First-principles data

methyl-terminated OSG (SiCOH) with Me/Si ≈ 0.67 (Si<sub>27</sub>C<sub>18</sub>O<sub>45</sub>H<sub>54</sub> cell), one Cl2 molecule, at one cell's lowest site, centred 2.81 Å from the nearest atom of the undisturbed glass, closest contact Cl to O 2.67 Å by r2SCAN+rVV10 (remark: not checked against measurements; the glass is a bond-switching model; for the intact gas, which may also react with the glass) -> solution energy (from the free gas, negative if bound) -0.47 eV, zero-point correction to the solution energy 0.02 eV
densified vitreous SiO<sub>2</sub>, one N2 molecule, at one cell's lowest site, centred 2.47 Å from the nearest atom of the undisturbed glass, closest contact N to O 2.67 Å by r2SCAN+rVV10 (remark: not checked against measurements; the glass is a bond-switching model) -> solution energy (from the free gas, negative if bound) 0.27 eV, zero-point correction to the solution energy 0.05 eV
titanium trialuminide [No. 139], Mg-for-Al substitution, the lowest of the inequivalent sites, rich limits set by the pure elements or spontaneous vacancies, ignoring other compounds by PBEsol on r2SCAN geometries (remark: not checked against measurements) -> solution energy (Ti-rich, Mg from bulk Mg) 0.48 eV, solution energy (Al-rich, Mg from bulk Mg) 1.02 eV
titanium disilicide [No. 70], Al-for-Ti substitution by RPBE on r2SCAN geometries (remark: not checked against measurements) -> solution energy (against bulk Al and bulk Ti) 2.93 eV
NiAl [Pm-3m], Cu on Al's site, rich limits set by the pure elements or spontaneous vacancies, ignoring other compounds by r2SCAN meta-GGA (remark: not checked against measurements) -> solution energy (Ni-rich, Cu from bulk Cu) -0.12 eV, solution energy (Al-rich, Cu from bulk Cu) 0.94 eV
ditantalum nitride [No. 162], Ni-for-N substitution, the lowest of the inequivalent sites, rich limits set by the pure elements or spontaneous vacancies, ignoring other compounds by optB86b-vdW on r2SCAN geometries (remark: not checked against measurements) -> solution energy (Ta-rich, Ni from bulk Ni) 2.41 eV, solution energy (N-rich, Ni from bulk Ni) 5.50 eV
hydrogenated a-Si containing 10 atomic percent hydrogen (represented by H<sub>12</sub>Si<sub>108</sub>), one HF molecule, at one cell's lowest site, centred 2.31 Å from the nearest atom of the undisturbed glass, closest contact H to H 1.51 Å by r2SCAN on r2SCAN+rVV10 geometries (remark: not checked against measurements; a learned potential made the glass; for the intact gas, which may also react with the glass) -> solution energy (from the free gas, negative if bound) -0.23 eV
tantalum nitride [No. 187], Ru-for-N substitution by RPBE on r2SCAN geometries (remark: not checked against measurements; may not be converged with the cell's size) -> solution energy (against bulk Ru and N2) 9.84 eV
titanium nitride [No. 225], Ru-for-N substitution by r2SCAN meta-GGA (remark: not checked against measurements) -> solution energy (against bulk Ru and N2) 8.33 eV
extra Rb atom in amorphous fluorosilicate glass (SiOF) with 7% F, charge +1, Fermi level at mid-gap, mean over cells' lowest sites by r2SCAN meta-GGA (remark: not checked against measurements; the glass is a bond-switching model) -> solution energy (against bulk Rb) -2.66 eV, solution energy (against a free Rb atom) -3.40 eV
additional gallium atom in the amorphous Si<sub>2</sub>N<sub>2</sub>O matrix, charge +2, Fermi level at mid-gap, mean over cells' lowest sites by DD-PBE0 on r2SCAN geometries (remark: not checked against measurements; a learned potential made the glass; the guest binds to a flaw of the glass in some cells; the glass settled further in some cells) -> solution energy (against a free Ga atom) 0.56 eV